Task: estimate the RPBE result for the (10-11) surface of Pt3Te8 (R-3) (slab: large) (remark: relaxed again to a volume 8% larger than its try's).
Answer: RPBE ΔE_ads(*H) 0.01 eV, RPBE ΔE_ads(*O) 1.75 eV and RPBE adsorption energy difference E_ads(H) − E_ads(O) -1.74 eV

Q: What does RPBE give for the (010) surface plane of intermetallic Nd3Ru2Ga3 (#63)?
A: The RPBE ΔE_ads(*H) is -0.631 eV, the energy of adsorption of CO (GGA-RPBE) is -2.01 eV and the RPBE adsorption energy of H relative to that of CO is 1.38 eV.

Q: What does RPBE give for the (111) surface plane of zirconium hydride (Zr2H3) (#132)?
A: The RPBE ΔE_ads(*H) is -1.37 eV, the energy of adsorption of OH (GGA-RPBE) is -2.266 eV and the RPBE adsorption energy of H relative to that of OH is 0.90 eV.

Task: estimate the RPBE result for the (113) surface plane of platinum silicide (Pt4Si) (#129).
Answer: RPBE ΔE_ads(*H) -0.49 eV, RPBE ΔE_ads(*S) -1.393 eV and RPBE adsorption energy difference E_ads(H) − E_ads(S) 0.90 eV